DFT results

| formula | space group | theory | result |
|---|---|---|---|
| FeNi₄Ru | P1̄, No. 2 | r2SCAN meta-GGA | field gradient Vzz (Fe) -1.44 ×10²¹ V/m²; field gradient's asymmetry (Fe) 0.67; field gradient Vzz (Ru) -4.29 ×10²¹ V/m²; field gradient's asymmetry (Ru) 0.59; quadrupole coupling size (Ru) 47.7 MHz; highest NQR line (Ru) 13.5 MHz |
| CoCr2GeO6 | R3 | r2SCAN meta-GGA | mean spins with what they induce (Co) 2.92 μB |
| SrYO | C2/m, No. 12 | r2SCAN+rVV10 | density 3.29 g/cm³ |
| Fe₁₃Ga₃ | Amm2, No. 38 | r2SCAN meta-GGA | formation energy -0.08 eV/atom |
| La₃Zn₄Ge₂ | C2/m, No. 12 | r2SCAN meta-GGA | colour CIELAB (L*) 76; colour CIELAB (a*) -1; colour CIELAB (b*) 6; colour CIELAB (C*) 6 |
| In₄CrBr₇ | C2/m, No. 12 | r2SCAN+U+rVV10 | field gradient Vzz (Cr) -2.95 ×10²¹ V/m²; field gradient's asymmetry (Cr) 0.28; quadrupole coupling size (Cr) 10.7 MHz; highest NQR line (Cr) 5.41 MHz |
| Sc₆Mg₅Ag | Cmmm, No. 65 | r2SCAN meta-GGA | elastic constant (C44) 55.7 GPa; elastic constant (C55) 56.7 GPa; elastic constant (C66) 15.2 GPa |
| ZnMnP₂O₇ | P2₁/c, No. 14 | r2SCAN+U | formation energy -2.37 eV/atom |
| KCuHF₆ | P1, No. 1 | r2SCAN meta-GGA | energy above hull 41 meV/atom; cohesive energy 3.19 eV/atom; density 3.15 g/cm³ |
| LiSc₂NbN₄ | Fmm2, No. 42 | r2SCAN shifted to the HSE06 gap | calculated onset above band gap 0.56 eV; onset of direct absorption at 10 per μm 2.91 eV; direct absorption at 589 nm 0.42 per μm; efficiency of an ideal solar cell 0.5 μm thick by direct absorption 13.1 % |
| Na₂CaPuSe₄ | P2/m, No. 10 | HSE06 hybrid DFT | calculated band gap 1.42 eV |
| KAuGeS₃ | P2₁/c, No. 14 | r2SCAN+rVV10 | electrons per atom (filled shells, K 3p) 6.0; band centre from the valence band top (filled shells, K 3p) -12.88 eV; electrons per atom (filled shells, Au 5d) 9.6; band centre from the valence band top (filled shells, Au 5d) -2.77 eV; electrons per atom (filled shells, Ge 4s) 1.2; band centre from the valence band top (filled shells, Ge 4s) -9.71 eV |
| Cs₃ScNp₂Te₆ | C2/m, No. 12 | r2SCAN+rVV10 | hole mass (at 9° from a) 0.31 m_e; hole mass (along b) 1.6 m_e; hole mass (at 9° from the normal to the ab plane) 1.9 m_e |
| tetragonal europium orthovanadate | I4₁/amd, No. 141 | r2SCAN meta-GGA | other spins edge below the valence band top 0.35 eV; other spins edge above the conduction band bottom 2.66 eV |
| MgRuIn | Cmcm, No. 63 | r2SCAN meta-GGA | resistivity times mean free path along worst axis 23.3 ×10⁻¹⁶ Ω m² |
| CuIr₅S₈ | F4̄3m, No. 216 | r2SCAN meta-GGA | electrons per atom (filled shells, Cu 3d) 9.7; band centre from the Fermi level (filled shells, Cu 3d) -2.55 eV; electrons per atom (filled shells, Ir 5d) 7.6; band centre from the Fermi level (filled shells, Ir 5d) -3.21 eV; electrons per atom (filled shells, S 3p) 4.4; band centre from the Fermi level (filled shells, S 3p) -4.97 eV |